Calculated properties

Within DFT-PBE, HfVO4 (P4/mmm) (using the HfZrO4 cell parameters) is found to have a density of states within about 0.2 eV of the Fermi level of 0.372 states/eV per atom, a spin polarisation near the Fermi level of 99.77 % and a largest spin moment on one atom of 1.300 μB.
SrZrO3 (I4/mcm) (using the SrRuO3 cell parameters) was studied in DFT-PBE, where its theoretical smallest direct gap equals 4.025 eV.